Computed values

Calculations on BeSe2Zn [Pmn21] with r2SCAN yield a one-dimensional rms displacement of Zn atoms at 298 K of 0.102 Å, a one-dimensional rms displacement of Be atoms at 298 K of 0.099 Å and a one-dimensional rms displacement of Se atoms at 298 K of 0.085 Å.